DFT results

| crystal | space group | functional | result |
|---|---|---|---|
| tetragonal Y₅Au₂In | I4/mcm | r²SCAN | electric field gradient Vzz at Au 18.9 ×10²¹ V/m²; Au quadrupolar asymmetry parameter ηQ 0.13; abs(CQ) for Au 249 MHz; highest NQR transition frequency for Au 125 MHz; electric field gradient Vzz at In -5.82 ×10²¹ V/m²; In quadrupolar asymmetry parameter ηQ 0.00 |
| monoclinic HgNiGe₂O₆ | C2/c | r2SCAN+U | electric field gradient Vzz at Hg -34.5 ×10²¹ V/m²; Hg quadrupolar asymmetry parameter ηQ 0.24; abs(CQ) for Hg 323 MHz; highest NQR transition frequency for Hg 163 MHz |
| Rb3AuBrCl | P21/m | r2SCAN+rVV10 | electric field gradient Vzz at Au 2.69 ×10²¹ V/m²; Au quadrupolar asymmetry parameter ηQ 0.34; abs(CQ) for Au 35.6 MHz; highest NQR transition frequency for Au 18.1 MHz |
| tetragonal Fe₂Pt | I4₁/amd | r²SCAN | electric field gradient Vzz at Pt -1.07 ×10²¹ V/m²; Pt quadrupolar asymmetry parameter ηQ 0.54 |
| rhombohedral Y₂AuZn₁₆ | R3m | r²SCAN | electric field gradient Vzz at Au -6.43 ×10²¹ V/m²; Au quadrupolar asymmetry parameter ηQ 0.00; abs(CQ) for Au 85.1 MHz; highest NQR transition frequency for Au 42.5 MHz |
| Sc5Pt4Si6 | Immm | r²SCAN | electric field gradient Vzz at Pt 18.4 ×10²¹ V/m²; Pt quadrupolar asymmetry parameter ηQ 0.62 |
| rhombohedral Tl₂HgZrCl₆ | R3 | r2SCAN+rVV10 | electric field gradient Vzz at Hg -1.23 ×10²¹ V/m²; Hg quadrupolar asymmetry parameter ηQ 0.00; abs(CQ) for Hg 11.5 MHz; highest NQR transition frequency for Hg 5.73 MHz |
| monoclinic Y₄AuSe₂S | P2/m | r²SCAN | electric field gradient Vzz at Au 27.2 ×10²¹ V/m²; Au quadrupolar asymmetry parameter ηQ 0.75; abs(CQ) for Au 360 MHz; highest NQR transition frequency for Au 196 MHz |
| orthorhombic CaPtAu | Imma | r²SCAN | electric field gradient Vzz at Pt -26.9 ×10²¹ V/m²; Pt quadrupolar asymmetry parameter ηQ 0.08 |
| MnPtAu2 | I4/mmm | r²SCAN | electric field gradient Vzz at Pt 8.19 ×10²¹ V/m²; Pt quadrupolar asymmetry parameter ηQ 0.00 |
| rhombohedral Cs₃K₃HgCl₈ | R3̄m | r2SCAN+rVV10 | electric field gradient Vzz at Hg 1.98 ×10²¹ V/m²; Hg quadrupolar asymmetry parameter ηQ 0.00; abs(CQ) for Hg 18.5 MHz; highest NQR transition frequency for Hg 9.26 MHz |
| Li2TaNbIr2Al2 | P-4m2 | r²SCAN | electric field gradient Vzz at Ir 0.78 ×10²¹ V/m²; Ir quadrupolar asymmetry parameter ηQ 1; abs(CQ) for Ir 15.3 MHz |